Calculated properties

ZrPCl (#156) was studied in PET-OMAD-S+D3(BJ) (machine-learned potential), where its volume equals 21.5 Å^3/atom.
Within PET-OMAD-S (machine-learned potential), B2 PtAl is found to have a volume of 14.3 Å^3/atom.
Within PET-OMat-S (machine-learned potential), stannic sulfide (#225) is found to have a volume of 23.1 Å^3/atom.
Within LDA, scandium aluminum nitride (Sc6AlN7) (#166) is found to have a volume of 10.5 Å^3/atom.
Within optB88-vdW, BiNbAs2Cl2 (#187) is found to have a volume of 23.3 Å^3/atom.
Within PBEsol, Sr2SbCl (#156) is found to have a volume of 38.5 Å^3/atom.
B2NP (#156) was studied in BLYP, where its volume equals 9.1 Å^3/atom.
potassium silver indium fluoride (K2AgInF6) (#225) was studied in PBEsol, where its volume equals 17.3 Å^3/atom.